Computed values

- wurtzite GaN (space group P63mc), Sc on Ga's site next to a vacancy of Ga, net spin 2 μB at charge +1 and 3 μB at charge 0: HISS (remark: may be a broken-symmetry spin state; the spin is unsure; the pair isn't bound at some charges; such values missed their lab check) ΔE_rel at q = +1, initial geometry q = 0 0.66 eV, SHR in charge state +1, from the geometry of charge state 0 15, effective phonon energy ħΩ in charge state +1, along the +1/0 configuration coordinate 38 meV, ΔE_rel at q = 0, initial geometry q = +1 0.61 eV, SHR in charge state 0, from the geometry of charge state +1 14, effective phonon energy ħΩ in charge state 0, along the +1/0 configuration coordinate 39 meV
- amorphous Al2O3 with 7.2 OH per 100 Å² of surface, reaction O-[C3H9Si]* + Ru(EtCp)2 → O-Ru(EtCp)* + [C3H9Si]EtCp (Ru(EtCp)2 = bis(ethylcyclopentadienyl)ruthenium) at a full inhibitor layer of (dimethylamino)trimethylsilane (bound by SiMe3(NMe2) + H* → SiC3H9* + C2H7N; 2.7 per nm²), A = 1.11 nm² per cell: ωB97M-V//r2SCAN+rVV10 (remark: not checked against measurements; one patch of a glass that a learned potential made; the slab has a lower form) adsorbed-product state energy with respect to the isolated reactants 3.29 eV, overall reaction energy, separated reactants to separated products 3.96 eV